clean TiC(100) surface, surface C atom (bonded to 6 Ti; 2.2 Å below the surface's top heavy atom; one of 13 alike)
functional: r2SCAN+rVV10
shortest bond length C-Ti: 2.08 Å
longest bond length C-Ti: 2.16 Å